r²SCAN predicts that the (100) surface of Co3Ni2Si10 (C2/m) (10.9 Å film) has a mean distance to the nearest neighbour of 2.271 Å, a distance between the film's outermost nuclei of 9.627 Å and a shortest distance between two atoms of 2.227 Å.
PBEsol predicts that the (001) facet of Co-Ni compound CoNi4 (C2/m, No. 12) (10.5 Å thick film) has a mean distance to the nearest neighbour of 2.395 Å, a distance between the film's outermost nuclei of 9.178 Å and a shortest distance between two atoms of 2.364 Å.
LDA predicts that ordered Ta0.5Nb0.5N(11-20) (P-6m2, No. 187) (5.8 Å thick film) has a mean distance to the nearest neighbour of 2.086 Å, a distance between the film's outermost nuclei of 4.184 Å and a shortest distance between two atoms of 2.021 Å.
PBEsol predicts that the (10-10) facet of lithium calcium phosphide LiCaP (P-62m, No. 189) (12.0 Å thick film) has a mean distance to the nearest neighbour of 2.675 Å, a distance between the film's outermost nuclei of 10.92 Å and a shortest distance between two atoms of 2.562 Å.
PBE predicts that Ge2PbSi(11-20) (R3m, No. 160) (10.6 Å thick film) has a mean distance to the nearest neighbour of 2.514 Å, a distance between the film's outermost nuclei of 9.698 Å and a shortest distance between two atoms of 2.422 Å.
PBEsol gives a (100) film of VO2 (about 11 Å thick, with S for the outermost O) a mean distance to the nearest neighbour of 1.897 Å, a height between the outermost atoms of 12.11 Å and a distance from a replaced site to the nearest atom of the rest of the film of 2.246 Å.
PBE gives the (11-20) facet of hafnium molybdenum nitride HfMoN2 (P-6m2, No. 187) (3.6 Å thick film) a mean distance to the nearest neighbour of 2.044 Å, a distance between the film's outermost nuclei of 2.421 Å and a shortest distance between two atoms of 2.020 Å.
PBEsol predicts that FeSi-type SbZr(001) (8.4 Å thick film) has a mean distance to the nearest neighbour of 2.886 Å, a distance between the film's outermost nuclei of 7.029 Å and a shortest distance between two atoms of 2.866 Å.
PBEsol predicts that ordered Cd0.5Hg0.5Te(100) (Pmn21, No. 31) (9.2 Å thick film) has a mean distance to the nearest neighbour of 2.769 Å, a distance between the film's outermost nuclei of 7.328 Å and a shortest distance between two atoms of 2.752 Å.
PBE+D3(BJ) gives a nanosheet of ordered Mo0.5W0.5S2 (Cm, No. 8) (N = 3 layers) a mean distance to the nearest neighbour of 2.403 Å, a height between the outermost atoms of 15.22 Å and a mean spacing of the layers of 6.038 Å.
PBE predicts that the (100) facet of hafnium zirconium nitride HfZrN (Pmn21, No. 31) (8.2 Å thick film) has a mean distance to the nearest neighbour of 2.163 Å, a distance between the film's outermost nuclei of 6.408 Å and a shortest distance between two atoms of 2.067 Å.
PBEsol predicts that a (100) thin film of zirconia (ZrO2) (≈10 Å thick, O → S substitution at the outermost O sites) has a mean distance to the nearest neighbour of 2.108 Å, a height between the outermost atoms of 10.96 Å and a distance from a replaced site to the nearest atom of the rest of the film of 2.419 Å.
PBEsol gives ordered W0.5Mo0.5(010) (Cmmm, No. 65) (4.4 Å thick film) a mean distance to the nearest neighbour of 2.570 Å, a distance between the film's outermost nuclei of 2.037 Å and a shortest distance between two atoms of 2.568 Å.
PBEsol predicts that 1H-AlCaSi(11-20) (P-6m2, No. 187) (4.2 Å thick film) has a mean distance to the nearest neighbour of 2.633 Å, a distance between the film's outermost nuclei of 2.480 Å and a shortest distance between two atoms of 2.402 Å.
r²SCAN gives the (100) facet of cadmium antimonide CdSb2 (Pna21, No. 33) (17.0 Å thick film) a mean distance to the nearest neighbour of 2.807 Å, a distance between the film's outermost nuclei of 14.84 Å and a shortest distance between two atoms of 2.797 Å.
PBEsol predicts that CdN2Si(11-20) (R3m, No. 160) (4.7 Å thick film) has a mean distance to the nearest neighbour of 1.806 Å, a distance between the film's outermost nuclei of 3.902 Å and a shortest distance between two atoms of 1.642 Å.
PBEsol predicts that the (001) surface of rock-salt LuBi (Fm-3m) (9.2 Å film) has a mean distance to the nearest neighbour of 3.011 Å, a distance between the film's outermost nuclei of 6.400 Å and a shortest distance between two atoms of 2.951 Å.
PBEsol predicts that fcc copper(110) (13.9 Å thick film) has a mean distance to the nearest neighbour of 2.488 Å, a distance between the film's outermost nuclei of 12.46 Å and a shortest distance between two atoms of 2.455 Å.
PBE gives the (101) surface of In (I4/mmm) (11.1 Å film) a mean distance to the nearest neighbour of 3.298 Å and a distance between the film's outermost nuclei of 8.032 Å.
r²SCAN predicts that C54 titanium digermanide(010) (Fddd, No. 70) (10.7 Å thick film) has a mean distance to the nearest neighbour of 2.606 Å, a distance between the film's outermost nuclei of 9.854 Å and a shortest distance between two atoms of 2.557 Å.
PBE predicts that the (100) surface of Ge4S3Se5 (C2) (5.1 Å film) has a mean distance to the nearest neighbour of 2.323 Å, a distance between the film's outermost nuclei of 3.946 Å and a shortest distance between two atoms of 2.236 Å.
PBE gives ordered Sn0.5Ge0.5O2(100) (Cmmm, No. 65) (16.3 Å thick film) a mean distance to the nearest neighbour of 1.935 Å, a distance between the film's outermost nuclei of 15.88 Å and a shortest distance between two atoms of 1.818 Å.
PBEsol predicts that the (001) surface of Co5Pt (P2/m) (6.1 Å film) has a mean distance to the nearest neighbour of 2.467 Å, a distance between the film's outermost nuclei of 4.168 Å and a shortest distance between two atoms of 2.450 Å.
PBEsol gives the (11-20) surface of PtAs (P63/mmc) (5.8 Å film) a mean distance to the nearest neighbour of 2.503 Å, a distance between the film's outermost nuclei of 3.914 Å and a shortest distance between two atoms of 2.467 Å.
PBE gives C4Si3W(11-20) (P3m1, No. 156) (7.8 Å thick film) a mean distance to the nearest neighbour of 1.860 Å, a distance between the film's outermost nuclei of 6.571 Å and a shortest distance between two atoms of 1.762 Å.
PBE+D3(BJ) gives a nanosheet of SeTeZr (R3m, No. 160) (N = 2 layers) a mean distance to the nearest neighbour of 2.769 Å, a height between the outermost atoms of 10.24 Å and a mean spacing of the layers of 6.687 Å.
PBE gives the (100) surface of PdNiGe (P4/nmm) (3.6 Å film) a mean distance to the nearest neighbour of 2.446 Å, a distance between the film's outermost nuclei of 2.034 Å and a shortest distance between two atoms of 2.405 Å.
PBE predicts that As2Ga3Sb(010) (Imm2, No. 44) (18.8 Å thick film) has a mean distance to the nearest neighbour of 2.526 Å, a distance between the film's outermost nuclei of 17.23 Å and a shortest distance between two atoms of 2.495 Å.
PBE predicts that the (001) facet of lithium aluminate (LiAlO2) (P41212, No. 92) (4.7 Å thick film) has a mean distance to the nearest neighbour of 1.742 Å, a distance between the film's outermost nuclei of 3.360 Å and a shortest distance between two atoms of 1.677 Å.
PBEsol predicts that the (10-10) facet of hafnium titanium nitride Hf2TiN3 (P-3m1, No. 164) (8.1 Å thick film) has a mean distance to the nearest neighbour of 2.077 Å, a distance between the film's outermost nuclei of 6.975 Å and a shortest distance between two atoms of 1.914 Å.
PBEsol predicts that the (110) facet of Li-Be-Ir-Cu compound LiBeIrCu (F-43m, No. 216) (7.8 Å thick film) has a mean distance to the nearest neighbour of 2.332 Å, a distance between the film's outermost nuclei of 7.741 Å and a shortest distance between two atoms of 2.237 Å.
PBE gives bcc iron(001) (21.2 Å thick film) a mean distance to the nearest neighbour of 2.448 Å, a distance between the film's outermost nuclei of 19.86 Å and a shortest distance between two atoms of 2.437 Å.